{"formula": "amorphous InGaZnO4", "case": "O atom (bonded to 1 In, 1 Ga and 1 Zn; 2.95 Å from the defect) at an O vacancy (charge 0; the missing O was bonded to 3 In and 1 Ga; nearest metals In at 1.8 Å, In at 2.0 Å, In at 2.2 Å, Ga at 2.4 Å and Ga at 3.3 Å)", "xc": "LAK on r²SCAN geometries", "remark": "such values missed their lab check; a learned potential made the glass", "oxygen-17 quadrupolar coupling C_Q [MHz]": 2.81}